DFT results

crystal	system	theory	remark	calculated energy gap (counting any defect levels) [eV]
polar Pca2₁ phase of ZrO2 with 6.25 cat.% Gd and compensating vacancies on 1.56% of O sites	(001) film, biaxial strain ε = -2%, one quasi-random cation arrangement in a Zr30Gd2O63 cell	DFT-PBEsol	not checked against measurements; 4f levels left out	3.57